{"compound": "MgCu5", "space_group": "P-62m, #189", "method": "HSE", "volume [Å³/atom]": 13}
{"compound": "Hg3MgSeTe3", "space_group": "Pmm2, #25", "method": "r2SCAN+SOC", "volume [Å³/atom]": 33}